{"compound": "ScSeS", "space_group": "C2/m", "system": "(001) surface, 15.1 Å film", "method": "HSE06", "conduction band minimum below the vacuum level [eV]": 4.03}
{"compound": "Na2LiCoH6", "space_group": "Fm-3m, no. 225", "system": "(110) face, slab thickness = 7.4 Å", "method": "HSE06", "conduction band minimum below the vacuum level [eV]": 2.22}
{"compound": "α-NaSbS2", "system": "(001) face, slab thickness = 11.3 Å", "method": "HSE06", "conduction band minimum below the vacuum level [eV]": 3.67}
{"compound": "scheelite-type ScVO4", "system": "(001) face, slab thickness = 13.2 Å", "method": "PBEsol+U", "conduction band minimum below the vacuum level [eV]": 5.14}